CoRu3Si8 [Cmmm]; DFT-PBEsol (remark: doubtful: it includes the strain energy of another functional's geometry); E_form: -0.37 eV atom⁻¹